Computed values

Cu₃Co₅ (P6̄m2, hexagonal), +2.4% biaxial strain in the (0001) plane by GGA-PBE => density of states within about 0.2 eV of the Fermi level 0.832 states/eV per atom, spin polarisation near the Fermi level -59.98 %, largest spin moment on one atom 1.773 μB, mean in-plane stress, positive in tension 7.709 GPa